cubic Hf4C3N (#221) was studied in PET-OMAD-S (machine-learned potential), where its elastic-constant Debye temperature TD equals 518.8 K.
triclinic Zr3WO8 (#1) was studied in PET-OMat-S (machine-learned potential), where its elastic-constant Debye temperature TD equals 527.2 K.
SiGe3 (P-4m2) was studied in DFT-PBE, where its elastic-constant Debye temperature TD equals 390.8 K.
monoclinic MgCdHgO3 (#8) was studied in SevenNet-0+D3(BJ) (machine-learned potential), where its elastic-constant Debye temperature TD equals 221.4 K.
Cs3Rb3O2Br2 (Fmmm) was studied in MACE-MPA-0 (machine-learned potential), where its elastic-constant Debye temperature TD equals 166.9 K.
Si3Ge2Sn (Imm2) was studied in PET-MAD-S 1.6 (machine-learned potential), where its elastic-constant Debye temperature TD equals 362.9 K.
Within PET-OMat-S (machine-learned potential), orthorhombic ThFeB4 (#65) is found to have an elastic-constant Debye temperature TD of 649.4 K.
Hg2TeSe (P-4m2) was studied in PET-OMAD-S (machine-learned potential), where its elastic-constant Debye temperature TD equals 131.5 K.
In2Ga2PAs2Sb (Pmm2) was studied in DFT-PBEsol (remark: doubtful), where its elastic-constant Debye temperature TD equals 269.8 K.
rhombohedral Sc2In2Al3GaO12 (#146) was studied in SevenNet-0 (machine-learned potential), where its elastic-constant Debye temperature TD equals 588.1 K.
Within MACE-MPA-0 (machine-learned potential), tetragonal Rb2KAuO (#123) is found to have an elastic-constant Debye temperature TD of 156.9 K.
Within DFT (LDA), CuAu-ordered InGaP2 is found to have an elastic-constant Debye temperature TD of 358.9 K.
Within WC, Pb2SeS (P4/mmm) is found to have an elastic-constant Debye temperature TD of 214.3 K.
Na4Br3F (Pm-3m) was studied in DFT-PBE, where its elastic-constant Debye temperature TD equals 235.1 K.
Within MACE-MPA-0 (machine-learned potential), rhombohedral InScGa2O6 (#146) is found to have an elastic-constant Debye temperature TD of 525.1 K.
rhombohedral Li4SSe (#166) was studied in DFT-PBE, where its elastic-constant Debye temperature TD equals 457.3 K.